DFT results

[RS-DDH] Pb₂Ge₂STe₃ (R3m), +3.6% biaxial strain in the (0001) plane, other dimensions held: calculated direct band gap = 1.205 eV
[r²SCAN0] ordered Mg₀.₇₅Hg₀.₂₅Se (P4̄3m), +1.6% biaxial strain in the (111) plane: calculated direct band gap = 3.004 eV
[evGW0@r²SCAN] Li2HgTe2 (I4/mmm): calculated direct band gap = 1.785 eV, median photon energy hν for optical transitions = 5.723 eV
[optB86b-vdW] RbCsAg3AuSb2 (Cm): calculated direct band gap = 0.673 eV
[hybrid DFT (HSE06)] TaLuO₄ (Cmc2₁), on the lattice of LaTaO4: calculated direct band gap = 5.372 eV
[hybrid DFT (HSE06)] VRhBa₂O₆ (Fm3̄m): calculated direct band gap = 1.715 eV
[PBE0+SOC] In7P6Sb (R3m), +1.5% shear strain between [1-100] and [11-20]: calculated direct band gap = 0.383 eV, strain energy per atom = 0.767 meV atom⁻¹, shear stress σs = 0.600 GPa
[mBEEF] Ag₂BeGeS₄ (I4̄), +2.25% shear strain between [110] and [001]: calculated direct band gap = 2.104 eV